orthorhombic Y2Pd3RhGe4 [C222], Pd-site Co (4-fold site), 1 of 9 replaced | PBEsol (remark: doubtful: it relaxed to a cell whose proportions differ from the given one's by over 8%) | electronic density of states near the Fermi level (within about 0.4 eV) 0.490 states/eV per atom